DFT results

| Formula | Space group | System | Method | Cell volume per atom [Å³ per atom] |
|---|---|---|---|---|
| Ru2Ni2SiGe | P3m1 | - | PBE | 13 |
| CdO₄SnZn | Imma, orthorhombic | - | PBEsol | 13 |
| AgLiSb₂Sn | P4̄m2, tetragonal | - | PET-OMat-S (machine-learned potential) | 28 |
| CoOPdSe | R3m, rhombohedral | +1.5% [0001] uniaxial strain | PBEsol | 14 |